At the hybrid DFT (HSE06) level, tetragonal Cu2HgSiSe4 (space group I-42m, #121) (-4.5% biaxial (001) strain at constant perpendicular cell length) shows a lowest Γ-point phonon frequency excluding acoustic modes (imaginary reported as negative) of 25.94 cm^-1. At the DFT-PBEsol level, orthorhombic HfTaAl (space group Ima2, #46) shows a lowest Γ-point phonon frequency excluding acoustic modes (imaginary reported as negative) of 55.99 cm^-1, an electron-phonon mass enhancement parameter λ of 0.448 and a conduction-electron mean free path at 300 K of 4.662 nm. According to DFT (LDA), tetragonal In2SeI4 (space group I4/mmm, #139) has a lowest Γ-point phonon frequency excluding acoustic modes (imaginary reported as negative) of 29.47 cm^-1. At the PET-MAD-S 1.6 (machine-learned potential) level, Ba6SrCa2Zn3 (space group Cmm2) (+3% biaxial strain in the (001) plane) shows a lowest Γ-point phonon frequency excluding acoustic modes (imaginary reported as negative) of 37.96 cm^-1.